Calculated properties

transition-state theory on r2SCAN+rVV10 predicts that the reaction Si3H8(g) + H* → SiH3* + Si2H6(g) (exchange with a surface group; the molecule's Si atom gives one of its own H atoms to the leaving group, and takes the surface's) at a surface Si atom on Si(001)-(2×1)-H surface with the in-plane lattice strained −3.0% from its unstrained value (2.22 nm² supercell) (remark: not checked against measurements; a higher saddle may lie on the way; a lower path may exist) has a log10 of the rate constant in s⁻¹ from the adsorbed state at 800 °C of 4.3 and a log10 of the rate constant in s⁻¹ from the adsorbed state at 1000 °C of 5.6. transition-state theory on r2SCAN+rVV10 predicts that the reaction Si3H8(g) + H* → SiH3* + Si2H6(g) (exchange with a surface group; the molecule's Si atom gives one of its own H atoms to the leaving group, and takes the surface's) at a surface Ge atom next to Si on Si(001)-(2×1)-H surface (2.36 nm² supercell) (remark: not checked against measurements) has a log10 of the rate constant in s⁻¹ from the adsorbed state at 800 °C of 4.5 and a log10 of the rate constant in s⁻¹ from the adsorbed state at 1000 °C of 5.8.